[r²SCAN ΔSCF] TiN(001)/a-ZrO2/TiN(001) (+5.2 O/nm²), O atom (bonded to 3 Zr at 2.14 to 2.18 Å; 2.4 Å from the defect's centre; 3.9 Å into the amorphous ZrO2 from the electrode's outer plane) at an O vacancy (1.9 Å into the amorphous ZrO2 from the electrode's outer plane) in a stack (remark: atoms' shifts narrowly missed their lab check; one small model of the interface; a lower structure may be missing): O 1s BE shift vs. the same atom without the defect = 0.16 eV